Simulation summary

Calculations on Ti$_{2}$Co$_{7}$(130) surface (space group Fmmm) with r2SCAN yield a surface energy of 2.46 J/m². With r2SCAN, we obtain for the (010) surface of Ba3TlN (space group C2/m) a surface energy of 0.42 J/m². Calculations on TiW$_{2}$Re(103) surface (space group Immm) with r2SCAN yield a surface energy of 3.59 J/m². Calculations on Ba$_{8}$Sr$_{7}$Bi$_{8}$MgIn$_{8}$O$_{48}$(01$\bar{2}$) surface (space group P1) with r2SCAN (remark: may be polar) yield a surface energy of 1.14 J/m². With r2SCAN+rVV10, we obtain for Ag$_{4}$SnSe$_{5}$(011) surface (space group P$\bar{1}$) (remark: perhaps lowered by a distortion) a surface energy of 0.38 J/m². With r2SCAN, we obtain for chalcopyrite CdSnP$_{2}$(103) surface (space group I$\bar{4}$2d) a surface energy of 0.73 J/m². With r2SCAN, we obtain for Sc$_{6}$As$_{2}$S(10$\bar{1}$0) surface (space group P$\bar{6}$2m) a surface energy of 1.08 J/m². With r2SCAN+rVV10, we obtain for Sc$_{3}$C(0001) surface (space group R$\bar{3}$m) a surface energy of 1.05 J/m². Calculations on the (001) surface of In17CrMo3O36 (space group P1) with r2SCAN yield a surface energy of 0.74 J/m². Calculations on ordered Pb$_{4}$Mg$_{0.25}$Zn$_{0.75}$TiNb$_{2}$O$_{12}$(001) surface (space group Cm) with r2SCAN yield a surface energy of 0.80 J/m². With r2SCAN, we obtain for BiHgO$_{3}$(0001) surface (space group R$\bar{3}$c) a surface energy of 0.24 J/m². With r2SCAN, we obtain for ZnBeO$_{2}$(110) surface (space group I$\bar{4}$2d) a surface energy of 1.32 J/m². Calculations on ordered TiGe$_{1.5}$Si$_{0.5}$(113) surface (space group Pmma) with r2SCAN yield a surface energy of 1.27 J/m². With r2SCAN, we obtain for LaCu$_{4}$Si$_{2}$(041) surface (space group Cmmm) a surface energy of 1.22 J/m². With r2SCAN, we obtain for Mg$_{2}$RhGe$_{2}$(20$\bar{1}$) surface (space group C2/m) a surface energy of 0.85 J/m². Calculations on ZrGaAl$_{2}$(101) surface (space group I4/mmm) with r2SCAN yield a surface energy of 1.57 J/m². Calculations on Ni$_{5}$B$_{2}$(111) surface (space group C2/c) (nonmagnetic calculation) with RPBE yield a surface energy of 1.99 J/m². With r2SCAN, we obtain for Fe$_{13}$Ni$_{3}$(211) surface (space group Amm2) a surface energy of 2.53 J/m². Calculations on tetragonal GeS$_{2}$(100) surface (space group I$\bar{4}$2d) with r2SCAN+rVV10 yield a surface energy of 0.69 J/m². Calculations on the (211) surface of Pb (space group Fm-3m) with r2SCAN+rVV10 yield a surface energy of 0.51 J/m². In experiments on Pb (fcc, Fm-3m), the mean surface energy is 0.56 J/m². With r2SCAN, we obtain for Mn$_{2}$SiS$_{4}$ olivine(201) surface a surface energy of 0.46 J/m². With r2SCAN, we obtain for Ru$_{16}$Si$_{15}$Sb(111) surface (space group Fm$\bar{3}$m) a surface energy of 1.64 J/m². Calculations on Gd$_{3}$InO(221) surface (space group Pm$\bar{3}$m) with r2SCAN+rVV10 yield a surface energy of 1.36 J/m². Calculations on the (112) surface of CuCdIn4 (space group P4/mcc) with r2SCAN yield a surface energy of 0.49 J/m². With r2SCAN, we obtain for MgZr$_{3}$Ni$_{8}$(01$\bar{1}$8) surface (space group R3m) (nonmagnetic calculation) a surface energy of 2.17 J/m². With r2SCAN, we obtain for the (010) surface of CeVO3 (space group Pnma) a surface energy of 1.45 J/m². Calculations on the (111) surface of CeZrIn6 (space group P4/mmm) with PBEsol yield a surface energy of 0.99 J/m². With r2SCAN, we obtain for Mg$_{4}$ZnAl$_{3}$Cr$_{4}$S$_{16}$(010) surface (space group P2/m) a surface energy of 0.73 J/m². With r2SCAN+rVV10, we obtain for ordered PbTe$_{0.2}$S$_{0.8}$(10$\bar{1}$4) surface (space group R$\bar{3}$m) a surface energy of 0.44 J/m². Calculations on PN$_{5}$S$_{3}$F$_{2}$(24$\bar{6}$1) surface (space group R3m) with r2SCAN+rVV10 yield a surface energy of 0.16 J/m². With r2SCAN, we obtain for the (010) surface of LaNd2Co (space group Pnma) a surface energy of 0.84 J/m². Calculations on the (130) surface of Ba2ZnAs2 (space group Ibam) with r2SCAN+rVV10 yield a surface energy of 0.62 J/m².